Cl-terminated Si(100)-(2×1) (one Cl per dimer atom), one impact of a neutral 15 eV Ar atom, incident along the normal, aimed at a point 0.1 Å from the highest atom, which is Cl, on a line that passes 0.10 Å from Cl 1.9 Å above the top and 0.67 Å from Si at the top, slab at 0 K, depths below the host's highest atom, negative above it; r2SCAN molecular dynamics (remark: one trajectory, not a mean); change in potential energy ΔU at t = 1.3 fs -0.01 eV; change in potential energy ΔU at t = 8.9 fs 0.06 eV; change in potential energy ΔU at t = 16.6 fs 0.98 eV; change in potential energy ΔU at t = 25.1 fs 6.00 eV; change in potential energy ΔU at t = 29.6 fs 8.42 eV; change in potential energy ΔU at t = 62.1 fs 4.87 eV
chlorinated monoclinic HfO2(-111), with 2.3 terminal Cl and 6.9 bridging Cl per nm², one impact of a neutral 25 eV Ar atom, normal impact, in-plane distance from the aim point 0.48 Å for Cl (height 1.1 Å) and 1.72 Å for Hf (depth 0.6 Å), sample at 0 K, depths referenced to the topmost host atom, negative outward; r2SCAN molecular dynamics (remark: one trajectory, not a mean); change in potential energy ΔU at t = 50 fs 7.50 eV; change in potential energy ΔU at t = 92.8 fs 16.65 eV; change in potential energy ΔU at t = 175.4 fs 12.82 eV; change in potential energy ΔU at t = 250.4 fs 11.28 eV; change in potential energy ΔU at t = 303.7 fs 9.50 eV; change in potential energy ΔU at t = 348.7 fs 8.03 eV
bare W(100) surface, one impact of a neutral 15 eV He atom, perpendicular impact on a slab at 0 K, lateral offsets of 1.16 and 1.63 Å from two uppermost W atoms, depth positive below the highest host atom and negative above; r2SCAN molecular dynamics (remark: one trajectory, not a mean); change in potential energy ΔU at t = 18.7 fs 8.76 eV; change in potential energy ΔU at t = 23.7 fs 10.47 eV; change in potential energy ΔU at t = 26.7 fs 11.69 eV; change in potential energy ΔU at t = 30.2 fs 8.41 eV; change in potential energy ΔU at t = 43 fs 4.39 eV; change in potential energy ΔU at t = 52.6 fs 2.01 eV
bare Cu(111) surface, one impact of a neutral 25 eV Cl atom, perpendicular impact on a slab at 0 K, lateral offsets of 0.71 and 1.90 Å from two uppermost Cu atoms, depth positive below the highest host atom and negative above; r2SCAN molecular dynamics (remark: one trajectory, not a mean); change in potential energy ΔU at t = 0.7 fs -1.76 eV; change in potential energy ΔU at t = 5.9 fs -2.72 eV; change in potential energy ΔU at t = 11 fs -3.17 eV; change in potential energy ΔU at t = 16.3 fs 3.83 eV; change in potential energy ΔU at t = 19.1 fs 10.86 eV; change in potential energy ΔU at t = 25.6 fs 1.72 eV
bare Pt(111) surface, one impact of a neutral 6.8 eV Xe atom, projectile launched 45° from the normal, aimed to miss one top-layer platinum atom by 1.71 Å and another by 0.47 Å, 0 K substrate, depths taken from the highest host atom, negative above it; r2SCAN molecular dynamics (remark: one trajectory, not a mean); change in potential energy ΔU at t = 379.7 fs 0.84 eV
rearranged form of amorphous SiO2 with F, one impact of a neutral 5 eV H atom, normal impact, in-plane distance from the aim point 0.56 Å for F (depth 1.4 Å) and 0.92 Å for Si (depth 2.3 Å), sample at 0 K, depths referenced to the topmost host atom, negative outward; r2SCAN molecular dynamics (remark: one trajectory, not a mean; a learned potential made the glass); change in potential energy ΔU at t = 86.6 fs 0.81 eV
bare α-Al2O3(1-102), recoil ejection of O from the surface, kick along the outward normal to the O atom, which has 3 O-Al bonds to the surface and is outermost, 1.22 nm² cell at 0 K, one trajectory after a recoil of 11.69 eV; r2SCAN molecular dynamics; change in potential energy ΔU at t = 4.62 fs 1.37 eV; change in potential energy ΔU at t = 9.76 fs 3.92 eV; change in potential energy ΔU at t = 14.81 fs 5.89 eV; change in potential energy ΔU at t = 22.38 fs 7.71 eV; change in potential energy ΔU at t = 32.19 fs 9.04 eV; change in potential energy ΔU at t = 44.05 fs 9.67 eV
graphite(0001) surface, one impact of a neutral 5 eV Ar atom, projectile launched 45° from the normal, aimed to miss one top-layer carbon atom by 1.26 Å and another by 0.43 Å, 0 K substrate, depths taken from the highest host atom, negative above it; r2SCAN molecular dynamics (remark: the total energy wasn't well conserved; one trajectory, not a mean); change in potential energy ΔU at t = 98.8 fs 1.32 eV; change in potential energy ΔU at t = 117 fs 1.29 eV; change in potential energy ΔU at t = 135.2 fs 1.38 eV; change in potential energy ΔU at t = 153.3 fs 0.92 eV; change in potential energy ΔU at t = 194.9 fs 0.47 eV
clean Si<sub>0.5</sub>Ge<sub>0.5</sub>(100) p(2x2) slab with tilted dimers, one impact of a neutral 25 eV Ar atom, incident along the normal, aimed at a point 0.1 Å from the middle of the widest gap between the top atoms, on a line that passes 0.51 Å from Ge 2.9 Å below the top and 1.52 Å from Ge 4.3 Å below the top, slab at 0 K, depths below the host's highest atom, negative above it; r2SCAN molecular dynamics (remark: one trajectory, not a mean); change in potential energy ΔU at t = 1.2 fs -0.03 eV; change in potential energy ΔU at t = 7.1 fs 0.02 eV; change in potential energy ΔU at t = 13 fs 0.31 eV; change in potential energy ΔU at t = 19 fs 1.40 eV; change in potential energy ΔU at t = 25.2 fs 4.53 eV; change in potential energy ΔU at t = 32.2 fs 10.85 eV